r²SCAN+rVV10 gives the reaction Hf(NEtMe)4 → C12H31HfN4* + H* (by C-H scission; Hf(NEtMe)4 = tetrakis(ethylmethylamido)hafnium) at a full inhibitor layer of aniline (bound by aniline → C6H6N* + ½ H2; 1.9 per nm²), less one molecule per cell, on bare Ru(0001) (1.57 nm² cell) a Bader partial charge on the reacting Ru atom in the transition-state structure of 0.04 e, a Bader partial charge on the reacting C atom in the transition-state structure of 0.26 e and a Bader partial charge on the reacting H atom in the transition-state structure of -0.03 e.